Q: What does r2SCAN give for Rh5Te8 (P-3m1)?
A: The permittivity at 633 nm (ε1) is -1.5 and the permittivity at 633 nm (ε2) is 18.

Task: estimate the r2SCAN result for Mn2Au5 intermetallic (No. 12).
Answer: permittivity at 633 nm (ε1) -8.4 and permittivity at 633 nm (ε2) 24

Task: estimate the r2SCAN result for LaFe2GeSi (I4mm).
Answer: permittivity at 633 nm (ε1) 3.5 and permittivity at 633 nm (ε2) 15

Q: What does r2SCAN give for Sr2GaSn intermetallic (No. 11)?
A: The permittivity at 633 nm (ε1) is 7.2 and the permittivity at 633 nm (ε2) is 18.